Simulation summary

With r²SCAN, we obtain for Hf3Zr3B3N2 (Cm) an enthalpy of formation of -1.1 eV per atom.